Computed values

Cu14InZn in P4/mmm, no. 123, V_Cu (q = 0) center (site 1 of 5), 32-atom supercell, elemental reference states by r2SCAN+SOC (remark: doubtful: it includes the strain energy of another functional's geometry) => defect formation energy 1.2 eV
Mg2SiTe4 in I-42m, no. 121, Si_Te (q = 0) center, 56-atom supercell, elemental reference states by LAK (remark: doubtful: it includes the strain energy of another functional's geometry) => defect formation energy 2.7 eV
AlGaSb2 in C222, no. 21, V_Sb (q = 0) center (site 2 of 2), 24-atom supercell, elemental reference states by revTPSS (remark: doubtful: it includes the strain energy of another functional's geometry) => defect formation energy 3.0 eV
RuPdGaAl in Pmmm, neutral Pd vacancy, 32-atom cell, from the pure elements by r2SCAN+rVV10 => defect formation energy 1.5 eV
gamma-dipotassium carbonate, V_C (q = 0) center, 24-atom supercell, elemental reference states by r2SCAN (remark: doubtful) => defect formation energy 7.1 eV
Ge4NiPt2 in R-3m, no. 166, V_Pt (q = 0) center, 28-atom supercell, elemental reference states by HSE06 (remark: doubtful: it includes the strain energy of another functional's geometry) => defect formation energy 2.0 eV
SrCuO6I in P312, neutral O interstitial, 27-atom cell, from the pure elements by MACE-MPA-0 (machine-learned potential) => defect formation energy 0.9 eV
BaBiO6Os in P312, no. 149, V_O (q = 0) center, 27-atom supercell, elemental reference states by PBEsol => defect formation energy 2.2 eV
Al5CuRh6 in C2/m, no. 12, Cu_Rh (q = 0) center (next to 6 Al and 2 Cu), 36-atom supercell, elemental reference states by LDA (remark: doubtful: it includes the strain energy of another functional's geometry) => defect formation energy 1.3 eV
Ba6PdAu2Ag in R3, neutral Au vacancy (next to 1 Ag and 6 Ba), 30-atom cell, from the pure elements by vdW-DF-cx (remark: doubtful: it includes the strain energy of another functional's geometry) => defect formation energy 1.4 eV
IrRh3 in Pmmm, no. 47, Rh_Ir (q = 0) center, 32-atom supercell, Ir-rich conditions by r2SCAN+D3(BJ)-ATM => defect formation energy 0.1 eV
C2N2NbTi3 in Cmmm, no. 65, N_C (q = 0) center, 32-atom supercell, elemental reference states by r2SCAN+SOC (remark: doubtful: it includes the strain energy of another functional's geometry) => defect formation energy -1.4 eV
AlBNb4 in P4/mcc, no. 124, V_Nb (q = 0) center, 24-atom supercell, elemental reference states by PBEsol => defect formation energy 4.0 eV
F6GaIn in P-31c, no. 163, In_Ga (q = 0) center, 48-atom supercell, elemental reference states by r2SCAN => defect formation energy 0.6 eV
Ga3PtZr2 in P6_3/mmc, no. 194, B_i (q = 0) center, 36-atom supercell, elemental reference states by r2SCAN => defect formation energy 1.8 eV
MgZnGa6 in P4/mmm, neutral H interstitial, 32-atom cell, from the pure elements by HSE06 (remark: doubtful: it includes the strain energy of another functional's geometry) => defect formation energy 0.8 eV
C6MoSi2Ta3 in P3m1, no. 156, V_C (q = 0) center (site 2 of 6), 48-atom supercell, elemental reference states by SevenNet-0 (machine-learned potential) => defect formation energy 0.9 eV
Br2CsFSn in P-1, no. 2, V_Br (q = 0) center (site 1 of 2), 30-atom supercell, elemental reference states by PBEsol (remark: doubtful: it relaxed to a cell whose proportions differ from the given one's by over 8%) => defect formation energy 3.0 eV
C2N5V2Zr5 in P1, no. 1, v_N (q = 0) center (site 5 of 5), 28-atom supercell, elemental reference states by LDA (remark: doubtful: it includes the strain energy of another functional's geometry) => defect formation energy 4.2 eV
Hf2NbCr2C5 in R3m, neutral Hf-on-Nb antisite, 40-atom cell, from the pure elements by r2SCAN => defect formation energy -0.8 eV
Ga2SbY in P4/mmm, no. 123, V_Y (q = 0) center, 32-atom supercell, elemental reference states by LDA (remark: doubtful: it includes the strain energy of another functional's geometry) => defect formation energy 2.9 eV
CdMg2O3 in Cc, no. 9, H_i (q = 0) center, 36-atom supercell, elemental reference states by SevenNet-l3i5 (machine-learned potential) => defect formation energy 0.4 eV
Cu3Ge2Sr in P6_3/mmc, no. 194, V_Ge (q = 0) center, 36-atom supercell, elemental reference states by PBEsol (remark: doubtful) => defect formation energy 1.3 eV
NbS8TaW2 in P3m1, no. 156, V_W (q = 0) center (site 1 of 2), 36-atom supercell, elemental reference states by MACE-MPA-0 (machine-learned potential) (remark: doubtful: it includes the strain energy of another functional's geometry) => defect formation energy 4.8 eV
Pt2Sc3Sn3 in P31m, no. 157, Sc_Sn (q = 0) center, 24-atom supercell, elemental reference states by PBEsol => defect formation energy 0.0 eV
InGa3Al4N8 in P1, neutral Al-on-Ga antisite (site 2 of 3), 32-atom cell, from the pure elements by SCAN+rVV10 (remark: doubtful: it includes the strain energy of another functional's geometry) => defect formation energy -2.1 eV
Ag2Au5In6Sb2 in P1, no. 1, V_Au (q = 0) center (site 4 of 5), 30-atom supercell, elemental reference states by r2SCAN (remark: doubtful: it includes the strain energy of another functional's geometry) => defect formation energy 0.7 eV
GaIn7Se8 in P3m1, no. 156, V_In (q = 0) center (site 7 of 7), 48-atom supercell, elemental reference states by HSE06+D3(BJ) (remark: doubtful: it includes the strain energy of another functional's geometry) => defect formation energy 3.1 eV
AgBr3Rb in I4/m, no. 87, V_Rb (q = 0) center, 30-atom supercell, elemental reference states by HSE06 (remark: doubtful: it includes the strain energy of another functional's geometry) => defect formation energy 4.6 eV
MgO8Ta2Ti in C2, no. 5, V_Ta (q = 0) center (8-fold site), 48-atom supercell, elemental reference states by WC (remark: doubtful: it includes the strain energy of another functional's geometry) => defect formation energy 16.7 eV
rocksalt indium arsenide, V_As (q = 0) center, 32-atom supercell, As-rich conditions by r2SCAN+SOC (remark: doubtful) => defect formation energy -0.1 eV
Al2Cs2O9P2 in P-1, no. 2, V_P (q = 0) center, 45-atom supercell, elemental reference states by LDA (remark: doubtful: it includes the strain energy of another functional's geometry) => defect formation energy 12.3 eV